| Compound | System | Method | Remark | Mean θ_tilt (tail axis to surface normal) [degrees] |
|---|---|---|---|---|
| bare Ru(0001) | ordered monolayer of the amine C10H6F17N (R-NH2 → RNH2*, R = 1H,1H,2H,2H-perfluorodecyl), 3.17 molecules per nm², 2 per cell | rev-vdW-DF2 | this kind of calculation missed its lab check; such tilts were far too large | 35 |
| bare Ta(110) | ordered monolayer of the alkyne C10H18 (R-C≡CH → RCC* + ½ H2, R = octyl), 5.21 molecules per nm², 2 per cell | rev-vdW-DF2 | this kind of calculation missed its lab check; such tilts were far too large | 10 |